{"compound": "Cs6PbS4", "space_group": "P6_3mc", "method": "HSE06", "theoretical least direct gap [eV]": 2.53, "theoretical band gap with spin-orbit coupling [eV]": 2.41, "theoretical least direct gap with spin-orbit coupling [eV]": 2.42}
{"compound": "Li5O5Sb", "space_group": "C2/m", "method": "HSE06", "theoretical least direct gap [eV]": 5.31, "theoretical band gap with spin-orbit coupling [eV]": 4.96, "theoretical least direct gap with spin-orbit coupling [eV]": 5.32}
{"compound": "HgC4N2H4Cl2", "space_group": "C2/m", "method": "GW (G0W0 from r2SCAN)", "theoretical least direct gap [eV]": 4.85, "quasiparticle weight at valence top": 0.78, "quasiparticle weight at conduction bottom": 0.78, "theoretical band gap with spin-orbit coupling [eV]": 4.51, "theoretical least direct gap with spin-orbit coupling [eV]": 4.79}
{"compound": "CrAsSe", "space_group": "P213", "method": "r2SCAN", "theoretical least direct gap [eV]": 1.47}
{"compound": "Cl9Hg2MnRb3", "space_group": "P-3m1", "method": "HSE06", "theoretical least direct gap [eV]": 1.62, "theoretical band gap with spin-orbit coupling [eV]": 1.13}
{"compound": "HNa2O3P", "space_group": "P2_1/c", "method": "HSE06", "theoretical least direct gap [eV]": 7.71, "theoretical band gap with spin-orbit coupling [eV]": 7.60}
{"compound": "Br2OPu", "space_group": "Immm", "method": "HSE06", "theoretical least direct gap [eV]": 2.77}
{"compound": "C13H11NO", "space_group": "P-1", "method": "r2SCAN+rVV10", "theoretical least direct gap [eV]": 3.42}
{"compound": "C10H8F3NO", "space_group": "P-1", "method": "HSE06", "theoretical least direct gap [eV]": 4.03, "theoretical band gap with spin-orbit coupling [eV]": 4.03}
{"compound": "N3WY", "space_group": "Pmc2_1", "method": "r2SCAN", "theoretical least direct gap [eV]": 2.29, "theoretical band gap with spin-orbit coupling [eV]": 1.70}
{"compound": "O9TlU3", "space_group": "Cmmm", "method": "r2SCAN+U", "theoretical least direct gap [eV]": 1.43, "theoretical band gap with spin-orbit coupling [eV]": 0.99}
{"compound": "CaCuLaSe2Te", "space_group": "Cmcm", "method": "r2SCAN+rVV10", "theoretical least direct gap [eV]": 1.17, "theoretical band gap with spin-orbit coupling [eV]": 1.12}
{"compound": "In10PdS10", "space_group": "Pbam", "method": "r2SCAN+rVV10", "theoretical least direct gap [eV]": 0.12}
{"compound": "C5H12BaCl2O11P2", "space_group": "C2/m", "method": "HSE06", "theoretical least direct gap [eV]": 5.99, "theoretical band gap with spin-orbit coupling [eV]": 5.96}
{"compound": "Cl8Na2SrZr", "space_group": "P2/m", "method": "HSE06", "theoretical least direct gap [eV]": 3.93, "theoretical band gap with spin-orbit coupling [eV]": 3.93}
{"compound": "K3FeS3", "space_group": "P21/c", "method": "HSE06", "theoretical least direct gap [eV]": 2.89}
{"compound": "Al2CdI8", "space_group": "C2/m", "method": "HSE06", "theoretical least direct gap [eV]": 3.33, "theoretical band gap with spin-orbit coupling [eV]": 3.02, "theoretical least direct gap with spin-orbit coupling [eV]": 3.11}
{"compound": "Cl5CsSnZn", "space_group": "C2/c", "method": "r2SCAN+rVV10", "theoretical least direct gap [eV]": 2.86, "theoretical band gap with spin-orbit coupling [eV]": 2.62}
{"compound": "Ag3AuS2", "space_group": "I4_132", "method": "HSE06", "theoretical least direct gap [eV]": 1.14, "theoretical band gap with spin-orbit coupling [eV]": 1.16, "theoretical least direct gap with spin-orbit coupling [eV]": 1.16}
{"compound": "Cs2PdSTe", "space_group": "Imm2", "method": "HSE06", "theoretical least direct gap [eV]": 2.38, "theoretical band gap with spin-orbit coupling [eV]": 1.72, "theoretical least direct gap with spin-orbit coupling [eV]": 2.16}
{"compound": "AuCuSSe3", "space_group": "P2_1/m", "method": "HSE06", "theoretical least direct gap [eV]": 1.13, "theoretical band gap with spin-orbit coupling [eV]": 0.56, "theoretical least direct gap with spin-orbit coupling [eV]": 1.14}
{"compound": "K3Pb2S6Ta", "space_group": "C2/m", "method": "HSE06", "theoretical least direct gap [eV]": 1.82, "theoretical band gap with spin-orbit coupling [eV]": 1.66, "theoretical least direct gap with spin-orbit coupling [eV]": 1.66}
{"compound": "CaI6Pu2", "space_group": "C2/m", "method": "HSE06", "theoretical least direct gap [eV]": 0.87}
{"compound": "AgAl5S8", "space_group": "F-43m", "method": "HSE06", "theoretical least direct gap [eV]": 2.41, "theoretical band gap with spin-orbit coupling [eV]": 2.38}